Crystal & Symmetry & Case & Theory & Remark & Result \\
\hline
Ir & Fm-3m & Os at a substitutional site (Os$_\text{Ir}$) & PBEsol + defect scattering theory & spin-orbit coupling would change it & dρ_0/dc (c → 0) 0.448 μΩ cm per at.% \\
Si2 Ta1 & P6$_2$22 & off-center substitutional O at the Si site & PBEsol + defect scattering theory & not checked against measurements; another form has nearly the same energy & direction-averaged residual resistivity per atomic percent in the dilute limit 49.4 μΩ cm per at.% \\